binary-encounter-Bethe (BEB) theory on Hartree-Fock orbitals with an ωB97M-V threshold run on gaseous MnCp(CO)2(OH2), name: aquadicarbonyl(cyclopentadienyl)manganese (remark: not checked against measurements) finished: σ_ion (total, electron impact, 8 eV) = 0.155 Å², σ_ion (total, electron impact, 10 eV) = 0.789 Å², σ_ion (total, electron impact, 12 eV) = 1.72 Å², σ_ion (total, electron impact, 15 eV) = 3.14 Å², σ_ion (total, electron impact, 20 eV) = 6.73 Å², σ_ion (total, electron impact, 30 eV) = 13.3 Å²
RPBE-D3//r2SCAN+rVV10 run on ZnEt2 adsorbed on 4H-SiC(000-1), with one H on each top C atom, adsorbed without dissociation, 1.02/nm² (remark: not checked against measurements) finished: adsorption energy, negative when adsorption is favourable = -0.60 eV
PW6B95-D3(BJ)//ωB97X-D3(BJ) run on gas-phase protolysis Si(CH3)3(N(CH3)2) + CH3C(O)OH → Si(CH3)3(OC(CH3)(O)) + HN(CH3)2 finished: enthalpy change of the reaction at 298 K = -51.3 kJ mol⁻¹
HSE06 on r2SCAN geometries run on elemental silicon (Fd-3m), S interstitial at the perfect screw dislocation, Burgers vector 1/2⟨110⟩, line along ⟨110⟩, core structure: glide set, reconstructed with a double period, one defect per 15.4 Å of line (remark: not checked against measurements) finished: equilibrium charge state q at the dislocation core for EF = E_VBM + Eg/2 = 0.00 e, lowest-formation-energy charge state in the bulk crystal, EF at midgap = 0.00 e
LAK on r2SCAN geometries run on amorphous ternary oxide containing indium and gallium in a mole ratio of 1 to 1, O atom (neighbours Ga at 1.86 Å (which has 4 O), Ga at 1.96 Å (4 O), In at 2.06 Å (6 O); 3.01 Å from the defect) at an O vacancy with one H 2.1 Å away (charge -1; as H on metal; the missing O was bonded to 2 In and 1 Ga; the metals nearest to the vacant site are Ga at 1.6 Å, In at 2.0 Å, In at 2.2 Å, In at 3.7 Å and Ga at 3.7 Å) (remark: such values missed their lab check; a learned potential made the glass; it may ionize in a larger cell; metals trap two of the electrons, and in HSE06 such forms are almost never as stable as charge +1) finished: C_Q (e²qQ/h) of ¹⁷O = 5.40 MHz, EFG asymmetry parameter η = 0.31
r2SCAN + T-matrix and Boltzmann transport run on IGZO (R3m), Pb(Ga), modeled as ordered, q = +1 defects at 1E20/cm³, no phonon scattering by electrons or holes (remark: this method missed its lab check on dopants that give free carriers; the real, disordered material conducts heat much less well) finished: ⟨τph-def⁻¹⟩ at 0.5 THz (mass difference only) = 0.024 ns⁻¹, ⟨τph-def⁻¹⟩ at 1 THz (mass difference only) = 0.44 ns⁻¹, ⟨τph-def⁻¹⟩ at 1.5 THz (mass difference only) = 3.2 ns⁻¹, ⟨τph-def⁻¹⟩ at 2 THz (mass difference only) = 12 ns⁻¹, ⟨τph-def⁻¹⟩ at 3 THz (mass difference only) = 24 ns⁻¹, ⟨τph-def⁻¹⟩ at 4 THz (mass difference only) = 42 ns⁻¹
r2SCAN-D4/SMD//B3LYP-D4 run on Si–N bond cleavage in Si(CH3)(NH2)2-NHSiH3 (SiCN cluster model) by HF with HCl in aqueous solution, 3 more waters included explicitly, 1 mol dm⁻³ etchant with its components already associated, proceeds associatively (remark: this method missed its lab check; probably overstates the barrier, as another protonated group would leave first; ωB97M-V's Si-N barriers are far below those from measured etch rates) finished: activation free energy at 25 °C (largest rise from the reactants or any earlier minimum) = 46.2 kJ mol⁻¹, log10 of the reaction rate per bond in 1/s from the Eyring equation at 25 °C with the preassociated etchant complex at 1 M = 4.7
rev-vdW-DF2//r2SCAN+rVV10 run on bare AlN (10-10) surface, reaction B(C2H5)3(g) → B(C2H5)2* + C2H5* (dissociative adsorption; B(C2H5)2 goes to the N atom and C2H5 to the Al atom) at two bonded surface atoms (bare Al and bare N), lateral cell size 1.23 nm² (remark: not checked against measurements) finished: binding energy of the reactant to the surface (negative if bound) = -1.91 eV, product energy relative to the isolated reactants = -2.27 eV
r2SCAN with half a core hole run on amorphous In-Ga-Zn oxide (In:Ga:Zn = 2:1:1), O atom (of a hydroxyl; neighbours Zn at 2.06 Å (which has 4 O), In at 2.23 Å (5 O), In at 2.42 Å (6 O); H at 0.978 Å; 0.98 Å from the defect) at interstitial H (charge +1; as a hydroxyl; nearest metals Zn at 2.5 Å, In at 2.7 Å, In at 2.8 Å, In at 3.2 Å and In at 3.2 Å) (remark: such values missed their lab check; a learned potential made the glass) finished: ΔE_onset (O K-edge XAS, relative to the same atom without the defect) = 2.06 eV, ΔE_centroid (O K-edge XAS, relative to the same atom without the defect) = 1.41 eV
r2SCAN run on monoclinic ZrO2 (P21/c), interstitial C, net spin 1 μB at charge -1 and 0 μB at charge -2, in a metastable form at charge -2 (remark: one charge is never the lowest (negative U)) finished: mass-weighted atomic displacement between the relaxed -1 and -2 charge states = 2.17 amu^½ Å, maximum ionic displacement between the -1 and -2 charge states = 0.15 angstrom
r2SCAN run on diffusion of W in bulk bcc Mo (remark: this method missed its lab check) finished: E(substitutional W) − E(most stable W state there) = 0.00 eV, energy difference between the substitutional W–vacancy pair on Mo sites and the most stable state of W there = 3.06 eV
r2SCAN run on Pd at the coincidence interface of Cu(001) with TiN(001), substituting for Cu 0.9 Å from the interface plane, one solute atom per 0.83 nm², matched at 13:9 surface cells, rotated by 33.7°, TiN strained by 1.5% and 1.5% (remark: not checked against measurements; an idealized interface, with no sites tried inside the TiN) finished: energy change on moving the solute from a substitutional site in bulk Cu to the segregation site = -0.21 eV
DD-r2SCAN run on beta-trisilicon tetranitride (P6_3/m), (Al(Si)–Si(N)) defect complex, N site, CN = 3 (Si), d_avg = 1.73 Å, M = 0 μB (q = 0), 1 μB (q = -1), metastable at q = -1 (remark: one charge is never the lowest (negative U); the pair isn't bound at some charges) finished: mass-weighted atomic displacement between the relaxed 0 and -1 charge states = 3.61 amu^½ Å, maximum ionic displacement between the 0 and -1 charge states = 0.58 angstrom
ωB97M-V/SMD//B3LYP-D4 run on Si-C cleavage by HF2⁻(aq) in Si(OH)3-CH2Si(OH)3 (cluster model for SiC or SiCO), microsolvated by 3 extra waters, 1 mol/L etchant, associative route (remark: this method missed its lab check; the change with temperature is unreliable) finished: activation free energy at 80 °C (largest rise from the reactants or any earlier minimum) = 150.9 kJ mol⁻¹, log10 of the Eyring rate constant per bond (s⁻¹) at 80 °C and 1 M etchant = -9.5
DD-PBE0 on HSE06 geometries run on gallium mononitride, (Be(Ga)–Mg(Ga)) defect complex, spin-1/2 center with charge -1 and roughly C1 symmetry finished: total beryllium spin population = 0.00 electrons, total gallium spin population = -0.01 electrons, total magnesium spin population = 0.03 electrons, total nitrogen spin population = 0.98 electrons
HSE06-D3(BJ)//r2SCAN+rVV10 run on fluorinated monoclinic ZrO2(-111) surface at a F coverage of 18.0 nm⁻², reaction Zr* + 4 F* + 3 Hhfac(g) → Zr vacancy + ZrF(hfac)3(g) + 3 HF(g) at a top Zr atom (originally bonded to 6 F; already out on the surface, 6.4 Å from its lattice site), 1.33 nm² supercell with the surface rebuilt (remark: r2SCAN+rVV10 missed its lab check on which materials etch; the surface has many rebuilt forms, and lower ones may exist; the surface is metastable, as it has a lower form) finished: total reaction energy per atom removed = 2.08 eV
rev-vdW-DF2 run on CHOH* → COH* + H* on Si-terminated HfSi(210) (b < c < a) finished: C-H bond length in the transition state (breaking bond) = 1.70 angstrom, transition-state imaginary-mode wavenumber with immobile slab atoms, sign dropped = 962 cm^-1, net QTAIM charge on the adsorbate in the transition state = -1.51 e, zero-point energy correction to the forward activation energy = -0.15 eV
r2SCAN+rVV10 run on antipolar Pbca HfO2 co-doped with 6.25% Y and 6.25% Gd on the cation sublattice and charge-compensated by 3.12% vacancies on the O sublattice, stress-free, Hf28Y2Gd2O62 SQS supercell, one configuration finished: effective coordination of Y atoms = 6.7, average length of bonds to Y = 2.268 angstrom, effective coordination of Hf atoms = 6.5, average length of bonds to Hf = 2.123 angstrom, effective coordination of Gd atoms = 7.1, average length of bonds to Gd = 2.352 angstrom
HSE06 run on substitutional nitrogen impurity (N_O) in amorphous In-Ga-Zn-O of composition In:Ga:Zn = 2:2:1, average of 3 substituted O sites with 1 In and 2 Ga neighbors (remark: a learned potential made the glass; not checked against measurements, and a related check on crystals missed; a single hole may be bound too weakly) finished: U_eff = 0.29 eV
ωB97M-V/SMD//B3LYP-D4 run on Si-O bond cleavage in Si(OH)3-OH by H3PO4 in aqueous solution, microsolvated by 4 extra waters, 1 mol/L etchant, associative route (remark: this method missed its lab check) finished: gas-phase electronic energy component of the Gibbs free energy of activation at 25 °C = -49.7 kJ mol⁻¹, continuum solvation contribution to ΔG‡ at 25 °C = 55.0 kJ mol⁻¹, ΔZPE‡ at 25 °C = 6.0 kJ mol⁻¹, finite-temperature enthalpy correction to the Gibbs free energy barrier (without ZPVE) at 25 °C = -4.7 kJ mol⁻¹, −TΔS contribution to ΔG‡ at 25 °C = 60.9 kJ mol⁻¹
HSE06 on r2SCAN geometries run on Ge-doped AlAs (F-43m, 6.8×10²⁰ cm⁻³, 3.12% of Al sites substituted), neutral dopants in a periodic supercell, undoped r2SCAN lattice parameters, without SOC (remark: not checked against measurements) finished: total moment μ_tot per dopant = 1 μ_B, magnetisation projected onto the Ge atom = 0.16 μ_B, magnetic moment μNN on the neighbors of Ge = 0.24 μ_B
r2SCAN ΔSCF on r2SCAN+rVV10 geometries run on pristine GaAs (110) facet, S atom (bonded to 2 H, and to Ga of the surface) of intact adsorbed H2S, 0.74 nm⁻² coverage (remark: its lab check passed, but had no case like this) finished: S 2p3/2 BE (vs. E_vac of the adsorbate-free surface, one-point calibration to experiment) = 168.53 eV
r2SCAN run on niobium(III) nitride (Fm-3m), uniaxial tension along [111] superimposed on a constant hydrostatic pressure of 8 GPa, other stress components relaxed, stress and strain relative to the hydrostatic state (remark: in r2SCAN the structure is unstable, or nearly so, even before it's strained) finished: strain perpendicular to both the pulling direction and [1-10] at 40% axial extension = -9.0 %, strain perpendicular to both the pulling direction and [1-10] at 42.5% axial extension = -9.1 %, strain perpendicular to both the pulling direction and [1-10] at 45% axial extension = -9.3 %, strain perpendicular to both the pulling direction and [1-10] at 47.5% axial extension = -9.4 %, strain perpendicular to both the pulling direction and [1-10] at 50% axial extension = -9.6 %, strain perpendicular to both the pulling direction and [1-10] at 52.5% axial extension = -9.8 %
r2SCAN run on Re (P63/mmc), Fe migration by the vacancy mechanism, on Re's site, paired with a vacancy of Re finished: Bader charge of Fe in the lowest-energy configuration = 0.26 e, local magnetic moment on Fe in the most stable configuration = 2.30 μ_B, relaxation volume in the lowest-energy state = -7.5 Å^3, closest Fe-Re contact in the lowest-energy structure = 2.63 angstrom